First-principles data

We ran PBE on cubic As3In4Sb [No. 215] (remark: doubtful) and found that its highest Γ-point phonon frequency of the simulation cell is 192.3 cm-1.

When tetragonal Au2HgSiTe4 [No. 121] is calculated with PET-OMAD-S (machine-learned potential), the highest Γ-point phonon frequency of the simulation cell is 321.7 cm-1.

When cubic Pb4STe3 [No. 221] is calculated with PBEsol, the highest Γ-point phonon frequency of the simulation cell is 93.54 cm-1.

We ran PET-OMat-S (machine-learned potential) on Cs2KTeH [P4/mmm] and found that its highest Γ-point phonon frequency of the simulation cell is 690.7 cm-1.